At the DFT-HSE06 level, Co₄TiZr₇ [P1] (middle pair) shows an electronic DOS in a window of about ±0.4 eV centered on the Fermi energy of 0.782 states/eV per atom.

According to DFT (LDA), a substitutional silver impurity at the aluminum site in CsCl-type AlNi (1 in 16) has an electronic DOS in a window of about ±0.4 eV centered on the Fermi energy of 0.445 states/eV per atom.

According to DFT-r2SCAN, Sc₂TeSe [P6̄m2] has a V/N of 23 Å^3/atom.

At the DFT-PBEsol level, neutral interstitial oxygen in Ga₂BaSi₂ [Cmcm] (30-atom cell) shows an electronic DOS in a window of about ±0.4 eV centered on the Fermi energy of 0.186 states/eV per atom.